r²SCAN+U gives CoMn2O5 [Cc] a heat of formation of -1.73 eV/atom. r²SCAN predicts that KGd4H3Br8 [P21/m] has a spin-spiral energy gain over the lowest collinear state of 1.4 meV per magnetic atom and a deviation from collinearity of the nearest mutually rotated spins in the spin spiral of 64 deg. r²SCAN+U predicts that orthorhombic BaCuO2 (barium copper oxide) [Pnma] has a maximum magnetic moment on an individual atom of 0.57 Bohr magnetons, a net magnetization of 0.00 T and an energy of the lowest non-ferromagnetic order relative to the ferromagnetic state of -2.9 meV per magnetic atom. r²SCAN+U predicts that triclinic NiGe2O5 [P1] has a calculated energy gap of 2.03 eV. r²SCAN+rVV10 gives TaCo3CuAs4 [Pm] a volume per atom of 14.1 Å³/atom. vdW-DF-cx gives PbO2 [P-3m1] a mass density of 8.92 g/cm³ and an energy relative to the most stable decomposition products of 115 meV/atom. In experiments on PbO2 (P42/mnm), the density is 9.38 g/cm³ (298 K). r²SCAN+U+rVV10 predicts that MnFe2O4 [P3m1] has a calculated minimum direct band gap of 1.21 eV. r²SCAN predicts that monoclinic VO2F [P21/c] has a mass density of 3.67 g/cm³ and an atomisation energy per atom of 5.43 eV/atom.